Simulation summary

Task: estimate the r2SCAN result for an O atom (bonded to 2 In and 2 Zn; 3.94 Å from the defect) at interstitial H (charge -1; as H on metal; nearest metals In at 1.9 Å, In at 1.9 Å, Zn at 2.9 Å, Ga at 3.1 Å and Zn at 3.7 Å) in amorphous InGaZnO4 cooled from the melt at 270 K/ps (remark: such values missed their lab check; a learned potential made the glass; usually not the lowest form at this charge).
Answer: quadrupole coupling C_Q of ¹⁷O -2.57 MHz and field-gradient asymmetry η 0.79